DFT results

1. tetragonal Ag2 Cd1 Ge1 Te4 (I-42m): HSE06 calculated smallest direct gap 0.52 eV
2. orthorhombic Cd2 Mg1 S3 (Cmc21): r2SCAN shear modulus μ 18 GPa, E 49 GPa
3. CsRbCdSiSe4 (Pca21): r2SCAN+rVV10 shear modulus μ 11 GPa, E 28 GPa
4. CF4 (I-43m): r2SCAN+rVV10 net spin moment 0.00 μB per atom
5. cubic Ga1 Ge3 Ru4 (Im-3m): r2SCAN+rVV10 shear modulus μ 80 GPa, E 216 GPa
6. orthorhombic Fe1 O1 Pr1 S2 (Pbcm): HSE06 (remark: 4f levels left out) calculated smallest direct gap 1.82 eV
7. orthorhombic Bi1 Te2 Y3 (Immm): r2SCAN+rVV10 shear modulus μ 32 GPa, E 83 GPa
8. monoclinic Bi1 Ge1 O4 (P2/c): r2SCAN+rVV10 transport spin polarization (negative if minority spins dominate) 0.00 %, rms group velocity of electrons at the Fermi energy 3.19 10⁵ m/s, ω_p,min over all directions 1.93 eV, ρλ product 32.8 10⁻¹⁶ Ω m², resistivity–mean free path product along the most favorable axis 25.0 10⁻¹⁶ Ω m², product of bulk resistivity and mean free path along the least favourable axis 44.0 10⁻¹⁶ Ω m²
9. La5Ir3 (I-4): r2SCAN enthalpy of formation -0.73 eV/atom
10. ScNbO4 (P-421m), no spin: r2SCAN V/N 11.9 Å³ per atom
11. tetragonal Ag3 Cu1 Mg4 Sb4 (I-4c2), (112) face: r2SCAN+rVV10 (remark: may be polar) specific surface energy 0.79 J/m²
12. monoclinic H1 O1 Sc1 (P21/c): HSE06 calculated E_g 4.73 eV
13. cubic Al1 Li2 Pt1 (F-43m), (111) face: r2SCAN specific surface energy 0.87 J/m²
14. DyYbMg4Cd2 (P-4m2): r2SCAN shear modulus μ 29 GPa, E 72 GPa
15. cubic ordered Hg0.75Cd0.25O (P-43m): r2SCAN net spin moment 0.00 μB per atom
16. CaIr4B4 (P42/n): PBEsol shear modulus μ 76 GPa, E 206 GPa
17. Na2PdAu3 (R-3m): r2SCAN, for the best-conducting or the mean polarisation lowest plasmon energy for the most conductive or the average polarisation 6.86 eV
18. orthorhombic B3 C2 Nd2 (Cmmm): r2SCAN (remark: 4f moments left out) net spin moment 0.00 μB per atom
19. B2 LiAg: r2SCAN enthalpy of formation -0.16 eV/atom
20. monoclinic Nb1 O8 Pr2 Ta1 (C2): HSE06 ρ_calc 6.99 g/cm³, decomposition energy (negative if stable) 3 meV atom⁻¹
21. hexagonal ordered W0.5Mo0.5Se2 (P-6m2): DD-RSH-CAM with spin-orbit coupling calculated DD-RSH-CAM minimum direct gap minus fundamental gap 0.23 eV
22. Pt3Ga7 (Im-3m): linear response in r2SCAN total EPC strength 0.35
23. orthorhombic magnesium ditelluride (Pnnm): r2SCAN enthalpy of formation -0.67 eV/atom
24. Sc9Ta3Mo8Ge4Si12 (Pm): r2SCAN V/N 16.2 Å³ per atom
25. rhombohedral Ga4 P4 S1 Zn1 (R3m): r2SCAN+rVV10 bulk modulus B 87 GPa
26. Li2Cu3Al (P63/mmc): r2SCAN enthalpy of formation -0.12 eV/atom
27. GaGeSe (P3m1): r2SCAN+D4 shear modulus μ 23 GPa, E 58 GPa
28. AlB2-type gadolinium diboride: r2SCAN, quasi-harmonic to first order r²SCAN orientation-averaged coefficient of linear thermal expansion at 300 K 7.3 ppm/°C, r²SCAN mean coefficient of linear thermal expansion (CLTE) between 300 and 1000 K 8.9 ppm/°C, r2SCAN Grüneisen parameter γ at 300 K 1.28, α_V B_T (300 K, r²SCAN) 3.23 MPa/K
29. tetragonal Co1 Ni4 (I4/m): r2SCAN V/N 10.5 Å³ per atom
30. monoclinic B2 Cs1 Hf1 O9 Rb1 W1 (Cc): r2SCAN electronic contribution to the dielectric constant 2.60, wavenumber of the lowest optical phonon at the Γ point 12 cm⁻¹, frequency of the highest optical mode at the Γ point (LO–TO splitting included) 1434 cm⁻¹
31. tetragonal S3 Sn2 Th2 Y1 (I4/mmm): r2SCAN+rVV10 net spin moment 0.00 μB per atom
32. RbNaMo2O4 (P2/m): r2SCAN+U maximum magnetic moment on an individual atom 1.79 μB, saturation magnetization 0.00 T, energy of the lowest non-ferromagnetic order relative to the ferromagnetic state -65 meV per magnetic atom